Calculated properties

InP (F-43m) with Sc on 1.56% of the In sites (3.1×10²⁰ cm⁻³), periodic array of neutral dopants, at the undoped r2SCAN+rVV10 lattice, no spin-orbit coupling
functional: TASK on r2SCAN geometries
remark: not checked against measurements
average position of the lowest Sc d state in the conduction band above E_VBM: 2.52 eV
bottom of the lowest Sc d level in the conduction band, above the valence band edge: 2.41 eV
maximum energy of the lowest Sc d-derived band within the conduction band above E_VBM: 2.67 eV
occupation of the lowest Sc d level in the conduction band: 0.0 %
Sc character of the lowest Sc d-derived conduction-band level: 61 %